- amorphous InGaZnO₄ with one O atom replaced by Cl, at an O site originally bonded to Ga at 1.90 Å, Zn at 2.13 Å, In at 2.18 Å, In at 2.25 Å: HSE06 (relaxed in HSE06) (remark: a learned potential made the glass; not checked against measurements; one site in one model; the ion has left its site, so it's more like an interstitial near a neutral vacancy; includes a lasting rearrangement of the glass) (+/−) charge transition level below the CBM -0.55 eV